First-principles data

* BN (P-6m2): r2SCAN+rVV10 vibrational Helmholtz free energy at 50 K 156 meV/atom, vibrational Helmholtz free energy at 100 K 156 meV/atom, vibrational Helmholtz free energy at 200 K 153 meV/atom, vibrational Helmholtz free energy at 298 K 148 meV/atom, vibrational Helmholtz free energy at 600 K 110 meV/atom, vibrational Helmholtz free energy at 1000 K 19 meV/atom